Compound  System  Method  Remark  Anisotropic component (A∥ − A$_{iso}$)/2 of the ⁹¹Zr hyperfine tensor [MHz]
monoclinic ZrO$_{2}$  $\mathrm{v_{O}}$-$\mathrm{Si_{Zr}}$ pair, charge +1, spin 1/2, on the O site with 3 Zr at a mean 2.09 Å, about C1 symmetry, nucleus: Zr with 6 O at 2.03 to 2.29 Å, with the most spin  DFT-HSE06  hardly checked against measurements for such a metal; this charge is never the stable one; the orbital term is left out, and may be large; the isotropic part lacks core polarization  -16.0